Calculated properties

Crystal & Space group & Theory & Remark & Result \\
\hline
Al₂In₂O₃S₃ & R3, rhombohedral & GGA-PBE & - & formation energy per atom -1.2 eV per atom \\
fcc In & - & DFT-LDA & doubtful & mean carrier speed at the Fermi energy 14.59 10⁵ m/s \\